Task: estimate the B2GP-PLYP-D3(BJ)//ωB97X-D3(BJ) result for the gas-phase ion-pair formation e⁻ + P(iPr)3 → P(iPr)2⁻ + iPr⁺ + e⁻ (remark: not checked against measurements).
Answer: minimum energy thermochemically required for the reaction at 0 K 9.18 eV

Q: What does binary-encounter-Bethe (BEB) theory on G0W0 levels//ωB97X-D3(BJ) give for gaseous CrOF2 (name: difluorooxochromium) (remark: not checked against measurements)?
A: The Maxwellian electron-impact ionization rate coefficient at Te = 2 eV is 3.4e-17 m³/s, the Maxwellian electron-impact ionization rate coefficient at Te = 3 eV is 4.7e-16 m³/s, the Maxwellian electron-impact ionization rate coefficient at Te = 5 eV is 4.7e-15 m³/s and the Maxwellian electron-impact ionization rate coefficient at Te = 10 eV is 3.3e-14 m³/s.

Q: What does r2SCAN on HSE06 geometries give for V_O–Sc_Hf in baddeleyite-type hafnium(IV) oxide (charge 0, spin 1/2, on the O site with 3 Hf at a mean 2.08 Å, about C1 symmetry, nucleus: O with 3 Hf at 2.10 to 2.26 Å and 1 Sc at 2.23 Å, 4.43 Å from the atom with the most spin) (remark: in a test radical the isotropic part was over 25% off the all-electron value)?
A: The ¹⁷O hyperfine coupling (Axx + Ayy + Azz)/3 is -13.8 MHz and the anisotropic part b of the ¹⁷O hyperfine interaction (A∥ = a_iso + 2b) is -4.05 MHz.

Task: estimate the optB86b-vdW on r2SCAN geometries result for solute Sn atoms in N3Nb4 (space group I4/mmm, no. 139) (chemical-potential range limited by precipitation of the pure elements or by vacancies forming spontaneously, without other compounds as competing phases) (remark: not checked against measurements).
Answer: activation energy for interstitial diffusion at equilibrium under Nb-rich conditions, referenced to the most stable site 5.86 eV and activation energy for interstitial diffusion at equilibrium under N-rich conditions, referenced to the most stable site 7.87 eV

Q: What does ωB97M-V//r2SCAN+rVV10 give for the reaction Zr* + F* + CH3SH(g) → Zr(SCH3)* + HF(g) at a top Zr atom (originally bonded to 6 F; already out on the surface, 6.4 Å from its lattice site) on F-covered monoclinic ZrO2(-111), 18.0 F atoms/nm² (rebuilt surface geometry, in-plane cell area 1.33 nm²) (remark: not checked against measurements; the surface has many rebuilt forms, and lower ones may exist; the surface is metastable, as it has a lower form)?
A: The reaction energy of ligand uptake is 0.79 eV.

Q: What does HSE06 on r2SCAN geometries give for an O atom (bonded to 1 In, 1 Ga and 1 Zn; to 1 In, 2 Ga and 1 Zn without the defect; 2.76 Å from the defect) at an O vacancy (charge +2; the missing O was bonded to 1 In and 2 Zn; nearest metals Zn at 1.9 Å, Zn at 2.2 Å, Zn at 2.6 Å, In at 3.0 Å and In at 3.4 Å) in amorphous In-Ga-Zn oxide (In:Ga:Zn = 1:1:4) (remark: such values missed their lab check; a learned potential made the glass)?
A: The ¹⁷O C_Q is 4.98 MHz.

Task: estimate the r2SCAN+rVV10 result for a surface As atom (bonded to 3 Ga, and to Ta of the adsorbate; 0.1 Å below the adsorbate-free surface's top heavy atom) beside intact adsorbed Ta(NMe2)5 on clean GaAs(110) surface (surface coverage 0.74 nm⁻²).
Answer: d_min(As–Ga) 2.41 angstrom, d_max(As–Ga) 2.45 angstrom and interatomic distance of the As-Ta bond (substrate to adsorbate) 2.99 angstrom

Q: What does r2SCAN+rVV10 give for the reaction TiCl4 → TiCl3* + Cl* (dissociative adsorption) on clean aluminum (111) surface (1.10 nm² slab cell) (remark: a structure isn't fully relaxed)?
A: The TS bond length of the Ti–Cl bond that is cleaved is 3.26 angstrom and the lower bound on ν‡ (imaginary mode, absolute value) is 57 cm⁻¹.

Task: estimate the rev-vdW-DF2 on r2SCAN+rVV10 geometries result for the reaction Ge-S + H2S → Ge-SH + H-S of one molecule with one Ge-S bond in GeS2 (amorphous) (scission of a representative 2.22 Å bond, with 4 S around the attacked germanium and 2 Ge subtending 106° at the leaving sulfur) (remark: not checked against measurements; a learned potential made the glass).
Answer: pre-reaction complex (PRC) formation energy from the free gas molecule and the empty glass host -0.40 eV

Q: What does r2SCAN-D4/SMD//B3LYP-D4 give for Si–Si bond cleavage by water in the Si cluster model Si(OH)3-SiF3 in the aqueous phase (extra explicit H2O: 3, medium: pure water, path: associative, not the lowest found) (remark: this method missed its lab check)?
A: The largest free energy barrier at 25 °C measured from the reactants or any preceding minimum is 60.0 kJ/mol.

Q: What does PBEsol ΔSCF on r2SCAN+rVV10 geometries give for a C atom (bonded to 2 H and 2 C; C-C 1.49 to 1.53 Å) of intact adsorbed Ru(EtCp)2 on β-Si3N4 (0001) surface without adsorbates (surface coverage 0.67 nm⁻²) (remark: its lab check passed, but had no case like this; the surface is metastable, as it has a lower form; partly dissociated, with a bond stretched by over 18%)?
A: The C 1s binding energy (referenced to the vacuum level of the adsorbate-free surface, calibrated to one measured line) is 290.76 eV.

Task: estimate the harmonic transition-state theory on RPBE//rev-vdW-DF2 result for the SiCH3* + H* → CH4* + Si* step on the Si-terminated (110) facet of Mo5Si3 (remark: a lower path, on which other bonds change too, may exist).
Answer: log₁₀(k1/s⁻¹), forward step, per site with θ = 1 for each adsorbed reactant, T = 200 °C -13.9, log₁₀(k1/s⁻¹), forward step, per site with θ = 1 for each adsorbed reactant, T = 300 °C -9.1, log₁₀(k1/s⁻¹), forward step, per site with θ = 1 for each adsorbed reactant, T = 400 °C -5.8 and common logarithm of the rate constant of the back reaction in s⁻¹ per site, at 300 °C and unit coverages -5.9

Q: What does r2SCAN+rVV10 give for the band of the antisymmetric C-H stretch of CH3 bonded to Si (6 modes per cell) at the reacting site after the step SiMe3(NMe2) → SiMe3* + NMe2* on pristine Cu(111) slab (lateral cell size 0.9 nm²) (remark: not checked against measurements; the product may have lower forms)?
A: The IIR per cell (E ⊥ surface) is 20 km/mol.

Task: estimate the DD-r2SCAN result for V_In–Sn_In in bixbyite diindium trioxide (at In sites with 6 O neighbors (average 2.18 Å) and 6 O neighbors (average 2.19 Å), spin moment 1 μB in the -1 charge state and 0 μB in the -2 charge state, with the -2 charge state in a metastable structure) (remark: one charge is never the lowest (negative U); the host also self-traps holes; such values missed their lab check).
Answer: emission FWHM at 0 K for hole capture in charge state -2 0.44 eV

Task: estimate the HSE result for Cd_Ga–Cd_Ga in gallium mononitride (charge +1, spin 3/2, about C1 symmetry, nucleus: Ga with 4 N at 1.94 Å, 3.86 Å from the atom with the most spin).
Answer: CQ(⁶⁹Ga) 11.3 MHz, quadrupolar asymmetry parameter ηQ 0.36, Voronoi spin population of the atom -0.007 electrons, l = 0 projected spin population in the atom's PAW sphere -0.005 electrons, integrated p spin density inside the atomic PAW sphere -0.008 electrons and d-orbital spin population in the atom's PAW sphere 0.009 electrons

Q: What does BEEF-vdW + harmonic transition-state theory on rescaled rev-vdW-DF2 geometries and vibrations give for diffusion of subsurface B toward the Si-terminated NiSi2(111) surface (2.0 at./nm² of B, subsurface-to-surface migration between the most stable sites, starting depth up to 2.58 Å) (remark: not checked against measurements; a host atom moved far off its site; metastable, as a structure with a displaced host atom lies lower; a lower route may have been missed; a lower minimum on the inner side makes the barrier from there higher; rough, as the saddle is mainly a motion of other atoms; the saddle leads to a state with a displaced host atom)?
A: The log₁₀ rate constant (s⁻¹) at 200 °C is 9.8, the log₁₀ rate constant (s⁻¹) at 300 °C is 10.4 and the log₁₀ rate constant (s⁻¹) at 400 °C is 10.8.

Q: What does RPBE//r2SCAN+rVV10 give for the reaction Si3H8(g) → Si2H5* + SiH3* (dissociative adsorption) at the two atoms of one dimer (bare Ge and bare Ge) on 2×1-reconstructed Ge(001), otherwise Cl-terminated (2.56 nm² slab cell) (remark: r2SCAN+rVV10 missed its lab check on barriers; one fragment hasn't reached its own site)?
A: The Ea from the adsorbed state is 0.81 eV.

Task: estimate the HSE06 ΔSCF on r2SCAN geometries result for a Ga atom (neighbours O at 1.85, 1.86 and 1.91 Å; H at 1.55 Å; nearest metal Zn at 2.96 Å; 1.55 Å from the defect) at an O vacancy holding two H (charge 0; as one H on metal and a hydroxyl; the missing O was bonded to 2 In and 1 Ga; nearest metals Ga at 1.9 Å, In at 2.3 Å, In at 2.5 Å, Zn at 3.2 Å and Zn at 3.8 Å) in a-InGaZnO (In:Ga:Zn = 5:1:6) (remark: not checked against measurements; a learned potential made the glass; it may ionize in a larger cell).
Answer: EB(Ga 2p) − ⟨EB(Ga 2p, defect-free film)⟩ 0.12 eV

Q: What does HSE give for F_i–S_O in α-quartz silicon(IV) oxide (space group P3_221, no. 154) (charge 0, spin 1/2, about C1 symmetry, nucleus: F with 1 Si at 1.60 Å, part of the defect, 4.23 Å from the atom with the most spin) (remark: in a test radical the isotropic part was over 25% off the all-electron value)?
A: The isotropic ¹⁹F hyperfine coupling constant is 1.00 MHz and the anisotropic ¹⁹F hyperfine constant b (A∥ = a + 2b) is 1.80 MHz.

Q: What does PBEsol on r2SCAN geometries give for vacancy-mediated migration of tantalum in titanium carbosilicide (space group P6_3/mmc, no. 194) (from substitutional Ta on the Si sublattice plus an Si vacancy, the most stable pair having Ta on an Ti site) (remark: the same calculation in r2SCAN missed its lab check)?
A: The activation energy for diffusion with a frozen-in vacancy concentration is 1.03 eV.

Q: What does HSE give for a K_Ga center in monoclinic gallium sesquioxide (charge +2, spin 2, on the Ga site with 4 O at a mean 1.84 Å, about C1 symmetry, nucleus: O with 3 Ga at 2.00 to 2.04 Å and 1 K at 2.26 Å, 3.79 Å from the atom with the most spin) (remark: a lower, rearranged state exists; the ground state is unsure)?
A: The integrated p spin density inside the atomic PAW sphere is 0.656 electrons.

Q: What does HSE give for Zn,W-codoped polar orthorhombic ZrO2 (Pca2₁) with 6.25% Zn and 6.25% W on the cation sites (stress-free, Zr28Zn2W2O64 SQS supercell, one configuration)?
A: The orientationally averaged static dielectric constant, clamped cell is 27.7, the static dielectric constant along the long a axis at fixed strain is 21.4, the static relative permittivity εr along the b axis at constant strain is 29.4 and the static dielectric constant parallel to the polarization axis c at constant strain is 32.2.

Task: estimate the LAK on r2SCAN geometries result for an H atom (of a hydroxyl; nearest O at 0.977 and 1.95 Å; its O has Ga at 1.90 Å (which has 4 O), Ga at 2.06 Å (5 O)) at interstitial H (charge +1; as a hydroxyl; nearest metals Ga at 2.4 Å, Ga at 2.6 Å, Ga at 2.9 Å, Ga at 2.9 Å and In at 3.1 Å) in amorphous oxide of In and Ga in the atomic ratio 1:5 (remark: such values missed their lab check, which had only other elements; a learned potential made the glass; includes a lasting rearrangement of the glass).
Answer: ²H quadrupole coupling constant C_Q 0.257 MHz and ηQ 0.05

Q: What does r2SCAN ΔSCF on r2SCAN+rVV10 geometries give for a C atom (bonded to N and 2 C, and to Co of the surface) of intact adsorbed benzotriazole on bare Co(0001) (coverage 1.19 per nm²) (remark: not checked against measurements)?
A: The core-level C 1s binding-energy shift (relative to C bonded to N and 2 C in gaseous benzotriazole, 1.38, 1.40 and 1.41 Å from its heavy neighbours, after adding the adsorbate-free surface's work function) is -0.74 eV, the initial-state part of the C 1s shift (relative to C bonded to N and 2 C in gaseous benzotriazole, 1.38, 1.40 and 1.41 Å from its heavy neighbours, after adding the adsorbate-free surface's work function) is 2.14 eV and the final-state (screening) part of the C 1s shift (relative to C bonded to N and 2 C in gaseous benzotriazole, 1.38, 1.40 and 1.41 Å from its heavy neighbours, after adding the adsorbate-free surface's work function) is -2.88 eV.